Computed values

Tm5S7 (C2/m) / r2SCAN, from the Fermi surface / mean plasma energy ħω_p: 2.27 eV
HgAg₂ (Immm, no. 71) / r2SCAN+rVV10, from the Fermi surface / mean plasma energy ħω_p: 8.87 eV
Mg2NTe (P63/mmc) / r2SCAN, from the Fermi surface / mean plasma energy ħω_p: 5.64 eV
Zr₂HfC₂ (P3̄m1, no. 164) / r2SCAN, from the Fermi surface / mean plasma energy ħω_p: 3.06 eV
Al₄Ga (I4/m, no. 87) / r2SCAN, from the Fermi surface / mean plasma energy ħω_p: 11.44 eV
Li3GaGe2 (Cmcm) / r2SCAN, from the Fermi surface / mean plasma energy ħω_p: 5.81 eV
W₂Hf₂BaK₃O₁₂ (P4̄m2, no. 115) / r2SCAN+rVV10, from the Fermi surface / mean plasma energy ħω_p: 2.70 eV
Ni₂RbP₂ (C2/m, no. 12) / r2SCAN, from the Fermi surface / mean plasma energy ħω_p: 3.23 eV